DFT results

LDA on r²SCAN+rVV10 geometries gives a free-standing (001) slab of tetragonal (P42/nmc) ZrO2 with 6 cation layers (indices referred to a 3.6 × 3.6 × 5.2 Å cell, in-plane lattice parameters optimized, as-cut areas used, clean surfaces) (remark: not checked against measurements; the film left that phase as it relaxed, and what it became depends on the search) a surface excess energy per unit area relative to the parent crystal, averaged over both sides of 1.230 J/m2, an E_rel (reference: bulk monoclinic P21/c) of 385.5 meV per cation and a vacuum-level difference ΔE_vac between the two sides (absolute value) of 0.00 eV.
LDA on r²SCAN+rVV10 geometries gives a free-standing (111) film of 2 cation layers cut from polar orthorhombic (Pca21) Hf0.5Zr0.5O2 (polar axis c, Hf and Zr in alternate planes, in-plane lattice relaxed, with areas as cut, bare, faces named by its polarization as cut) (remark: not checked against measurements; the film left that phase as it relaxed, and what it became depends on the search) a surface excess energy per unit area relative to the parent crystal, averaged over both sides of 1.005 J/m2, an E_rel (reference: bulk monoclinic P21/c) of 755.4 meV per cation and an E_vac at the face with positive polarisation charge referenced to E_vac at the face with negative polarisation charge of -0.38 eV.